r²SCAN+rVV10 gives a surface W atom (bonded to 10 W, and to O of the adsorbate; 0.1 Å above the adsorbate-free surface's top heavy atom) beside intact adsorbed H2O2 on clean W(110) surface (adsorbate coverage of 0.88 per nm²) (remark: at best metastable, as a reacted form is lower) a min. W-W bond distance of 2.75 Å, a max. W-W bond distance of 3.18 Å and an interatomic distance of the W-O bond (substrate to adsorbate) of 2.19 Å.